{"formula": "W–O bond cleavage in WO₂(OH)-OWO₂OH (a cluster model of WO₃) by OH⁻ in aqueous solution", "case": "4 further explicit waters, etchant at 1 mol/L, hydrolysis", "xc": "ωB97M-V/SMD//B3LYP-D4", "remark": "this method missed its lab check; the metal has fewer neighbors than in many solids, so may react far more easily than its film; the metal may hold too few waters; ωB97M-V's barriers on metals are below measured ones; forms with a further bridge, which can be much lower, were left out", "continuum solvation part of the Gibbs energy barrier at 25 °C [kJ/mol]": 12.1, "zero-point part of the Gibbs energy barrier at 25 °C [kJ/mol]": -5.2, "thermal enthalpy part of the Gibbs energy barrier at 25 °C [kJ/mol]": 0.8, "entropic (-TΔS) part of the Gibbs energy barrier at 25 °C [kJ/mol]": -4.3}
{"formula": "aqueous cleavage of the Hf-O bond of Hf(OH)3-OZr(OH)3 (a cluster model of doped or mixed HfO2) by F⁻", "case": "3 further explicit waters, etchant at 1 mol/L, a path on which the metal first binds the new group", "xc": "ωB97M-V/SMD//B3LYP-D4", "remark": "this method missed its lab check; the metal has fewer neighbors than in many solids, so may react far more easily than its film; the metal may hold too few waters; ωB97M-V's barriers on metals are below measured ones; forms with a further bridge, which can be much lower, were left out", "continuum solvation part of the Gibbs energy barrier at 25 °C [kJ/mol]": 2.9, "zero-point part of the Gibbs energy barrier at 25 °C [kJ/mol]": 4.5}